According to r²SCAN+U, PtCoLi4O6 (No. 5) (remark: the magnetic order is undecided) has a net magnetic moment μ of 0.08 μB/atom. At the r²SCAN+U+rVV10 level, CrAl2O4 (No. 74) shows a largest local moment of 3.04 μ_B, a μ_0M of 0.00 T and an energy of the lowest non-ferromagnetic order relative to the ferromagnetic state of -119 meV per magnetic atom.